Q: What does r2SCAN ΔSCF give for a Zn atom (neighbours O at 1.92, 1.94, 1.96 and 2.15 Å; nearest metal In at 2.88 Å; 3.4 Å from the defect) at an O vacancy (charge +2; the missing O was bonded to 2 Ga and 1 Zn; nearest metals Zn at 1.8 Å, Ga at 2.2 Å, Ga at 2.3 Å, Zn at 2.9 Å and Zn at 3.4 Å) in amorphous InGaZnO4 (remark: not checked against measurements; a learned potential made the glass; without the cell's charged background, about 0.2 eV higher per unit of positive charge)?
A: The Zn 2p XPS binding energy shift vs. the mean over Zn atoms in the defect-free film is -0.12 eV.

Task: estimate the r2SCAN+rVV10 result for EtSH adsorbed on 4H-SiC(0001), with one H on each top Si atom (coverage 1.02 per nm², intact) (remark: not checked against measurements).
Answer: E_ads (negative for stable adsorption) -0.25 eV

Q: What does r2SCAN+rVV10 give for HfO2:La (Pca2₁, 6.25% cation-site substitution, 1.56% of O sites vacant for charge balance) ((001) film at -3% biaxial strain, one quasi-random Hf30La2O63 cell) (remark: not checked against measurements)?
A: The a lattice parameter is 5.106 angstrom, the cell length b is 4.892 angstrom and the c lattice parameter is 5.203 angstrom.

Task: estimate the r2SCAN-D4//ωB97X-D3(BJ) result for CH2CN → CH2C + N (gas phase) (parent molecule: cyanomethyl radical) (remark: not checked against measurements).
Answer: bond dissociation energy D_0 6.69 eV